Simulation summary

β-Ga$_2$O$_3$:Hf (C2/m, [Hf] = 6.3×10²⁰ cm⁻³, on 1.67% of Ga sites), charge-neutral periodic doping, site bonded to 6 oxygen atoms, cell fixed to the undoped r2SCAN lattice, no spin-orbit interaction by r2SCAN meta-GGA (remark: not checked against measurements) => mean energy of the Hf d level in the conduction band relative to the VBM 5.78 eV, minimum energy E$_{min}$ of the Hf d-derived band in the CB (vs. VBM) 5.33 eV, upper edge of the Hf d level in the conduction band relative to the VBM 6.14 eV, proportion of states occupied in the conduction-band Hf d level 0.0 %, fraction of the conduction-band Hf d level localized on Hf 44 %
β-Ga2O3 (C2/m) with Hf on 2.5% of the Ga sites (9.5×10²⁰ cm⁻³), periodic array of neutral dopants, site beside 6 O, at the undoped r2SCAN lattice, no spin-orbit coupling by LAK on r2SCAN geometries (remark: not checked against measurements) => mean energy of the Hf d level in the conduction band relative to the VBM 6.06 eV, minimum energy E$_{min}$ of the Hf d-derived band in the CB (vs. VBM) 5.55 eV, upper edge of the Hf d level in the conduction band relative to the VBM 6.53 eV, proportion of states occupied in the conduction-band Hf d level 0.0 %, fraction of the conduction-band Hf d level localized on Hf 53 %